Simulation summary

r²SCAN+rVV10 gives wurtzite AlN with Ca on 16.7% of the cation sites and Hf on 16.7% of the cation sites ((0001) film at -3% biaxial strain, one quasi-random Al32Ca8Hf8N48 cell, uniform polarization reversal through the layered hexagonal structure) a volume per cation at the transition state of 23.74 Å3, a c/a ratio at the transition state of 1.675 and a calculated energy gap (at the transition state) of 1.84 eV.
r²SCAN+rVV10 predicts that polar orthorhombic (Pca21) HfO2 with Si on 6.25% of the cation sites and Sn on 6.25% of the cation sites (fully relaxed Hf28Si2Sn2O64 supercell, one special quasi-random structure) (remark: the polar phase is strongly distorted) has an average volume per cation of 33.35 Å3 and an average anion off-centering along the polar direction, relative to the fluorite sites of 0.155 Å.